Calculated properties

Calculations on dimanganese diphosphate [P21/c, monoclinic] with DFT (PBEsol) (remark: doubtful) yield an electron effective mass of 2.89 m_e.

With r2SCAN+rVV10, we obtain for carbon bisulfide [Cmce, orthorhombic] (remark: doubtful) an electron effective mass of 1.52 m_e.

With TASK, we obtain for Cu3BrI2 [Imm2, orthorhombic] an electron effective mass of 0.23 m_e.

Calculations on Ge2ZnO2Cl2 [C2/m, monoclinic] with r2SCAN+rVV10 (remark: doubtful: two programs disagree under rev-vdW-DF2) yield an electron effective mass of 0.63 m_e.

With TASK, we obtain for potassium acid fluoride [P63/mmc, hexagonal] an electron effective mass of 0.72 m_e.

Calculations on thiourea (thiocarbamide) phase VI (3 GPa) with HISS (remark: doubtful: the result may have an error that comes from the set-up or the analysis) yield an electron effective mass of 1.64 m_e.

Calculations on Ba2SrTe3 [P-3m1, trigonal] with DFT (PBEsol) yield an electron effective mass of 0.35 m_e.

Calculations on Zn4CdSe3Te2 [Cm, monoclinic] ((001) biaxial strain, ε = -0.8%) with DFT (PBEsol) yield an electron effective mass of 0.08 m_e.

Calculations on Ga7AlN8 [Cm] (at 8 GPa) with r2SCAN meta-GGA yield an electron effective mass of 0.22 m_e.

Calculations on Hf4Y3LaO14 [R-3m, rhombohedral] ((0001) biaxial strain, ε = -0.5%) with vdW-DF2 yield an electron effective mass of 0.69 m_e.

Calculations on GaAl3P3As [R3m] with HISS+SOC yield an electron effective mass of 0.31 m_e.

With TASK, we obtain for R-diniobium pentoxide [C2/m, monoclinic] ((010) biaxial strain, ε = +2%) an electron effective mass of 0.76 m_e. Experimentally, Nb2O5 (α) has an electron mass of 4 m_e (oxygen-deficient, n-type, Seebeck effect).

With DFT (PBEsol), we obtain for Al3GaIn3P7 [R3m, rhombohedral] (remark: doubtful) an electron effective mass of 0.14 m_e.

Calculations on C6H2Br2N2O [P212121, orthorhombic] (1 GPa) with r2SCAN+D3(BJ) yield an electron effective mass of 3.54 m_e.

Calculations on ZrCa5BaO8 [Immm, orthorhombic] (at the lattice parameters of BaSr5ZrO8) with DFT (PBEsol) yield an electron effective mass of 0.44 m_e.

Calculations on MnBeTe2 [I-42d, tetragonal] with r2SCAN meta-GGA (remark: not the ground state) yield an electron effective mass of 1.41 m_e.

With GAM, we obtain for Ga2InSc2N5 [P-1, triclinic] (P-1 site ordering, fraction of unlike pairs = 56%) (remark: doubtful) an electron effective mass of 0.21 m_e.

With rev-vdW-DF2, we obtain for SrGe2I6 [C2/m, monoclinic] ((001) biaxial strain, ε = +1%) an electron effective mass of 0.49 m_e.

Calculations on InAuGeSe2S2 [C2, monoclinic] (+1.6% axial strain along [100] at fixed cross-section) with DFT (PBEsol) yield an electron effective mass of 0.10 m_e.

With DFT (PBEsol), we obtain for MoV2O8 [Cmm2, orthorhombic] (-1.5% [100] uniaxial strain) an electron effective mass of 1.05 m_e.

Calculations on BiSr2SbO6 [R-3, rhombohedral] (4 GPa) with PBEsol+D3 yield an electron effective mass of 0.47 m_e.

Calculations on Ga2BN3 [Imm2] with HSE06 hybrid DFT yield an electron effective mass of 0.30 m_e.

With HSE06 hybrid DFT, we obtain for Cd2PbSnBr4I4 [P-1, triclinic] an electron effective mass of 0.36 m_e.

Calculations on C12H12N2Te2 [P-1, triclinic] (+3% [001] uniaxial strain) with r2SCAN+rVV10 yield an electron effective mass of 1.07 m_e.

With MGGAC, we obtain for Pb5SSe4 [Immm, orthorhombic] (remark: doubtful) an electron effective mass of 0.18 m_e.

Calculations on CsKTeSe [P3m1] (on the lattice of CsRbTeSe) with DFT (PBEsol) yield an electron effective mass of 0.23 m_e.

With r2SCAN+rVV10, we obtain for GeSbF5 [P1, triclinic] (remark: doubtful) an electron effective mass of 1.38 m_e.

With DFT (PBEsol), we obtain for Rb2CaMgSb2 [P-4m2] (+0.5% uniaxial strain along [001]) an electron effective mass of 0.16 m_e.

With rev-vdW-DF2, we obtain for xenon [P63/mmc, hexagonal] an electron effective mass of 0.39 m_e.

Calculations on SnCuLiMgSTe3 [P1, triclinic] with rSCAN (remark: doubtful) yield an electron effective mass of 0.20 m_e.

Calculations on LaYSn2Sb2O12 [P31m] (+2.25% biaxial strain in the (0001) plane, other dimensions held) with TM yield an electron effective mass of 0.46 m_e.

With WC, we obtain for magnesium zirconium trioxide [P4mm, tetragonal] (at the lattice parameters of MgTiO3) an electron effective mass of 0.41 m_e.